DFT results

## amorphous Ta2O5 with 4.7×10¹⁴ OH/cm², reaction O-[C4H12NSi]* + MoCl5 → O-MoCl4* + [C4H12NSi]Cl at a full inhibitor layer of bis(dimethylamino)dimethylsilane (bound by SiMe2(NMe2)2 + H* → SiC4H12N* + C2H7N; 3.1 per nm²), less one molecule per cell,, 1.27 nm² periodic slab, gas held at 10 Pa
transition-state theory on rev-vdW-DF2//r2SCAN+rVV10 results
remark: not checked against measurements; an unconfirmed saddle; one patch of a glass that a learned potential made; other bonds change too; the adsorbed precursor is ionized, so this holds only at about one per cell; the slab has a lower form; with estimated vibrations
log10 of the forward rate constant from the adsorbed state (s⁻¹) at 400 °C: -0.5

## hydroxylated monoclinic ZrO2(-111), with 4.5 bridging OH per nm², reaction Zr(NMe2)4 → Zr(NMe2)3* + NMe2* (Zr(NMe2)4 = tetrakis(dimethylamido)zirconium) at a full inhibitor layer of acetic acid (bound by AcOH + OH* → C2H3O2* + H2O; 4.5 per nm²), less one molecule per cell,, 1.33 nm² cell, gas at 10 Pa
transition-state theory on ωB97M-V//r2SCAN+rVV10 results
remark: not checked against measurements; from a constrained structure, not a true saddle; with estimated vibrations
log10 of the forward rate constant from the adsorbed state (s⁻¹) at 250 °C: 2.9

## a-Si3N4 surface bearing 4.3 NH2 groups and 4.3 NH groups per nm², reaction N-H* + HfCp2Cl2 → N-Hf(C5H5)2Cl* + HCl (HfCp2Cl2 = dichlorobis(cyclopentadienyl)hafnium) at a full inhibitor layer of acetic acid (bound by AcOH + NH2* → C2H3O2* + NH3; 4.3 per nm²), less one molecule per cell,, 1.16 nm² periodic slab, gas held at 10 Pa
transition-state theory on HSE06-D3(BJ)//r2SCAN+rVV10 results
remark: not checked against measurements; its edge-sharing tetrahedra may be unusually reactive; one patch of a glass that a learned potential made; the slab has a lower form; with estimated vibrations
log10 of the forward rate constant from the adsorbed state (s⁻¹) at 250 °C: -18.4

## amorphous SiO2 with 4.1×10¹⁴ OH/cm², reaction [C11H19O2]* + Ru(tmm)(CO)3 → [C11H19O2]Ru(tmm)(CO)2* + CO (Ru(tmm)(CO)3 = tricarbonyl(trimethylenemethane)ruthenium) at a full inhibitor layer of 2,2,6,6-tetramethyl-3,5-heptanedione (enol) (bound by Hthd + OH* → C11H19O2* + H2O; 1.4 per nm²), less one molecule per cell,, 1.45 nm² periodic slab, gas held at 10 Pa
transition-state theory on optB88-vdW//r2SCAN+rVV10 results
remark: not checked against measurements; from a constrained structure, not a true saddle; one patch of a glass that a learned potential made; the slab has a lower form; with estimated vibrations
log10 of the forward rate constant from the adsorbed state (s⁻¹) at 250 °C: -28.0

## amorphous Al2O3 with 7.2×10¹⁴ OH/cm², reaction SiHCl3 → SiHCl2* + Cl*, 1.11 nm² periodic slab, gas held at 10 Pa
transition-state theory on optB88-vdW//r2SCAN+rVV10 results
remark: r2SCAN+rVV10 missed its lab check on sticking probabilities; includes a surface proton's move; one patch of a glass that a learned potential made; other bonds change too; the slab has a lower form; with estimated vibrations
log10 of the forward rate constant from the adsorbed state (s⁻¹) at 250 °C: 10.6

## clean Ru(0001), reaction [C5H9O2]* + Hf(NMe2)4 → NMe2* + [C5H9O2]Hf(NMe2)3* (Hf(NMe2)4 = tetrakis(dimethylamido)hafnium) at a full inhibitor layer of pivalic acid (bound by tBuCOOH → C5H9O2* + ½ H2; 3.8 per nm²), less one molecule per cell,, 1.57 nm² periodic slab, gas held at 10 Pa
transition-state theory on optB88-vdW//r2SCAN+rVV10 results
remark: not checked against measurements; with estimated vibrations
log10 of the forward rate constant from the adsorbed state (s⁻¹) at 250 °C: -11.5

## amorphous TiO2 with 4.1×10¹⁴ OH/cm², reaction AcOH → OAc* + H* (by O-H scission; AcOH = acetic acid), 1.46 nm² periodic slab, gas held at 10 Pa
transition-state theory on ωB97M-V//r2SCAN+rVV10 results
remark: r2SCAN+rVV10 missed its lab check on sticking probabilities; one patch of a glass that a learned potential made; with estimated vibrations
log10 of the forward rate constant from the adsorbed state (s⁻¹) at 250 °C: 10.4

## amorphous HfO2 with 6.7×10¹⁴ OH/cm², reaction O-[C3H7Cl2Si]* + Hf(NMe2)4 → O-Hf(NMe2)3* + [C3H7Cl2Si]NMe2* (Hf(NMe2)4 = tetrakis(dimethylamido)hafnium) at a full inhibitor layer of trichloro(propyl)silane (bound by Si(nPr)Cl3 + H* → SiC3H7Cl2* + HCl; 2.5 per nm²), less one molecule per cell,, 1.19 nm² periodic slab, gas held at 10 Pa
transition-state theory on optB88-vdW//r2SCAN+rVV10 results
remark: not checked against measurements; a higher saddle may lie on the way; an unconfirmed saddle; one patch of a glass that a learned potential made; with estimated vibrations
log10 of the forward rate constant from the adsorbed state (s⁻¹) at 250 °C: 3.3

## bare W(110), reaction [C2H5O]* + Hf(NEtMe)4 → NEtMe* + [C2H5O]Hf(NEtMe)3 (Hf(NEtMe)4 = tetrakis(ethylmethylamido)hafnium) at a full inhibitor layer of ethanol (bound by EtOH → C2H5O* + ½ H2; 6.7 per nm²), less one molecule per cell,, 1.48 nm² cell, gas at 10 Pa
transition-state theory on optB88-vdW//r2SCAN+rVV10 results
remark: not checked against measurements; an inhibitor lifts off the surface, over an unknown barrier; from a constrained structure, not a true saddle; the reference layer relaxed to a lower form; with estimated vibrations
log10 of the forward rate constant from the adsorbed state (s⁻¹) at 250 °C: -22.1

## amorphous Si2N2O with surface coverages of 1.7 nm⁻² for NH2, 3.4 nm⁻² for OH and 3.4 nm⁻² for NH, reaction N-H* + Si3H8 → N-SiH(SiH3)2* + H2, 1.18 nm² periodic slab, gas held at 10 Pa
transition-state theory on optB88-vdW//r2SCAN+rVV10 results
remark: r2SCAN+rVV10 missed its lab check on sticking probabilities; its edge-sharing tetrahedra may be unusually reactive; one patch of a glass that a learned potential made; the slab has a lower form; with estimated vibrations
log10 of the forward rate constant from the adsorbed state (s⁻¹) at 250 °C: -3.9

## clean Mo(110), reaction pyrrole → NC4H4* + H* (by N-H scission), 1.12 nm² periodic slab, gas held at 10 Pa
transition-state theory on rev-vdW-DF2//r2SCAN+rVV10 results
remark: this method missed its lab check on sticking probabilities; with estimated vibrations
log10 of the forward rate constant from the adsorbed state (s⁻¹) at 250 °C: 6.5

## wz-CoO(0001) with 5.7 bridging OH nm⁻², as a model of the native oxide on cobalt, reaction HfCl4 → HfCl3* + Cl* at a full inhibitor layer of aniline (bound by aniline + OH* → C6H6N* + H2O; 3.6 per nm²), less one molecule per cell,, 1.40 nm² periodic slab, gas held at 10 Pa
transition-state theory on HSE06-D3(BJ)//r2SCAN+rVV10 results
remark: not checked against measurements; with estimated vibrations
log10 of the forward rate constant from the adsorbed state (s⁻¹) at 250 °C: 10.8

## native-oxide model for ruthenium consisting of a disordered RuO2 layer on Ru(0001) with 3.8 OH per square nanometre, reaction pyridine → C5H5N* (in which its C bonds to the surface's O), 1.57 nm² periodic slab, gas held at 10 Pa
transition-state theory on optB88-vdW//r2SCAN+rVV10 results
remark: r2SCAN+rVV10 missed its lab check on sticking probabilities; a higher saddle may lie on the way; includes a rearrangement of the surface; its electronic state is in doubt; one patch of a glass that a learned potential made; with estimated vibrations
log10 of the forward rate constant from the adsorbed state (s⁻¹) at 250 °C: -5.5

## bare Cu(111), reaction Si(nBu)(OH)3 → Si(nBu)(OH)2* + OH* (Si(nBu)(OH)3 = butyltrihydroxysilane), 0.88 nm² cell, gas at 10 Pa
transition-state theory on rev-vdW-DF2//r2SCAN+rVV10 results
remark: this method missed its lab check on sticking probabilities; crowded by its periodic images; with estimated vibrations
log10 of the forward rate constant from the adsorbed state (s⁻¹) at 250 °C: 0.3

## clean Co(0001), reaction MoO2Cl2 → MoO2Cl* + Cl* at a full inhibitor layer of ethanol (bound by EtOH → C2H5O* + ½ H2; 5.4 per nm²), 1.47 nm² periodic slab, gas held at 10 Pa
transition-state theory on rev-vdW-DF2//r2SCAN+rVV10 results
remark: not checked against measurements; from a constrained structure, not a true saddle; the adsorbed precursor is ionized, so this holds only at about one per cell; the inhibitors move aside, over an unknown barrier; the top may be a constrained point on the way into the layer; with estimated vibrations
log10 of the forward rate constant from the adsorbed state (s⁻¹) at 400 °C: 7.4

## TiN (100), bare, reaction WF6 → WF6* (between the inhibitors) at a full inhibitor layer of acetylacetone (enol) (bound by Hacac → C5H7O2* + ½ H2; 3.4 per nm²), less one molecule per cell,, 1.78 nm² periodic slab, gas held at 10 Pa
transition-state theory on rev-vdW-DF2//r2SCAN+rVV10 results
remark: not checked against measurements; from a constrained structure, not a true saddle; its electronic state is in doubt; the adsorbed precursor is ionized, so this holds only at about one per cell; the top may be a constrained point on the way into the layer; with estimated vibrations
log10 of the forward rate constant from the adsorbed state (s⁻¹) at 400 °C: 8.3